Simulation summary

At the PBEsol level, the band of the rock of CH3 bonded to C (the lower in wavenumber of 2 such; 2 modes per cell) at the reacting site after the step O-H* + Hf(MeCp)2Me(OMe) → O-Hf(MeCp)2Me* + MeOH on low-cristobalite SiO2(101) (single-silanol coverage: 4.9 nm⁻²) (1.6 nm² cell) (remark: not checked against measurements; the product may have lower forms) shows a surface-normal component of the infrared intensity per cell of 2.2 km/mol.
At the PBEsol level, the band of the torsion of CH3 bonded to N (mixed with the skeletal bend at Si bonded to three C and N; one mode per cell) at the reacting site after the step SiMe3(NMe2) → SiMe3* + NMe2* on bare β-Si3N4(0001) (1.5 nm² cell) (remark: not checked against measurements; the product may have lower forms; less sure, as it couples to atoms that were held) shows a surface-normal component of the infrared intensity per cell of 0.0 km/mol.
According to r2SCAN+rVV10, the band of the bend of CH bonded to two C and Ru (the 2nd highest in wavenumber of 6 such; one mode per cell) at the reacting site after the step Si-H* + RuCp2 → Si-Ru(C5H5)* + CpH on Si(100)-(2×1), with one H on each dimer atom (1.2 nm² cell) (remark: not checked against measurements; the product may have lower forms) has a surface-normal component of the infrared intensity per cell of 0.0 km/mol.
According to r2SCAN+rVV10, the band of the rock of CH3 bonded to C (mixed with the wag of CH2 bonded to C and Zn; the 2nd highest in wavenumber of 4 such; one mode per cell) at the reacting site before the step ZnEt* → Zn* + Et* (earlier: ZnEt2 dissociates at its bond to Et) on Ru(0001) (clean) (1.0 nm² cell) (remark: not checked against measurements) has a surface-normal component of the infrared intensity per cell of 38 km/mol.
According to PBEsol, the band of the wag of SiH2 bonded to two O (mixed with the antisymmetric Si-O stretch of O bonded to Ga and Si; one mode per cell) at the reacting site after the step O-H* + O-SiH3* → (O)2SiH2* + H2 (earlier: SiH3(NiPr2) binds at O-H and loses NiPr2 as HNiPr2) on amorphous InGaZnO4 slab bearing 6.9 OH per square nanometer of surface (1.2 nm² cell) (remark: not checked against measurements; one small patch, and a learned potential made the glass; the product may have lower forms; rough, from few k-points) has an IR intensity per cell summed over both in-plane directions of 320 km/mol.
At the PBEsol level, the band of the symmetric C-H stretch of CH2 bonded to C and Si (one mode per cell) at the reacting site after the step O-H* + Si(nPr)Cl3 → O-Si(nPr)Cl2* + HCl on OH-covered monoclinic HfO2(-111) (2.3 terminal OH nm⁻², 2.3 bridging OH nm⁻²) (1.3 nm² cell) (remark: not checked against measurements; the product may have lower forms) shows a surface-normal component of the infrared intensity per cell of 0.0 km/mol.